Simulation summary

## amorphous phase of InGaZnO₄ (3 K/ps quench), O atom (bonded to 2 In and 1 Ga at 1.83 to 2.15 Å), quenched sample no. 7, free of defects
r²SCAN with semicore states results
remark: such values missed their lab check; a learned potential made the glass
quadrupole coupling C_Q of ¹⁷O: 4.61 MHz